Crystal  Space group  Theory  Remark  Formation energy [eV per atom]
CO2  Fm-3m  hybrid DFT (HSE06)  doubtful: it includes the strain energy of another functional's geometry  2.89
Zr₃NbTa₆Si₈  P1  MACE-MPA-0 (machine-learned potential)  -  -0.75
BaSrMnSbO₆  F-43m  DFT (LDA)  doubtful: it includes the strain energy of another functional's geometry  -2.53
TiWMn₄  F-43m  MACE-MPA-0 (machine-learned potential)  -  -0.21
CrNi₅  P4/mmm  mBEEF  doubtful: it includes the strain energy of another functional's geometry  0.08
Na₃MoO₄  I-42m  TM  doubtful: it includes the strain energy of another functional's geometry  -1.82
Cu2CdGeS3Te  Cm  DFT (r2SCAN)  -  -0.42
Rb₂KNaCu₂P₂  Pm  hybrid DFT (HSE06)  -  -0.34
Sr₄Ca₂SnGeTe₈  C2/m  DFT (r2SCAN)  -  -1.49
NpAsTe  P4/nmm  SevenNet-l3i5 (machine-learned potential)  -  -0.65
W6InSn  Pm-3  DFT (r2SCAN)  -  0.39
ZrTe  Fm-3m  DFT (PBEsol)  -  -0.56
LaAlH₆  R-3m  TM  -  -0.33
Ag2PbSiO4  I-4  DFT (r2SCAN)  -  -1.45
Na2LiWO3Br3  R3  DFT (PBEsol)  -  -1.74
FePdS₂  P-6m2  DFT (r2SCAN)  -  -0.28
Hf₂TiRu  P4/mmm  RPA@PBEsol  doubtful: it includes the strain energy of another functional's geometry  -0.32
Ag₇AuCd₂Sb  Cm  DFT (r2SCAN)  -  -0.03
VSn₃SSe₇  P3m1  DFT (LDA)  -  -0.39
BaPtCdGa₂  I-4m2  vdW-DF2  doubtful: it relaxed to a cell whose proportions differ from the given one's by over 8%  -0.54
TiAu₄  I4/m  RPA@r2SCAN  -  -0.29
TiPt₃  Pmmn  DFT (LDA)  doubtful: it includes the strain energy of another functional's geometry  -0.85
Co6Ga5Al  Cmmm  r2SCAN+rVV10  doubtful: it includes the strain energy of another functional's geometry  -0.26
Hg2SeTe  I-42m  DFT (r2SCAN)  -  -0.21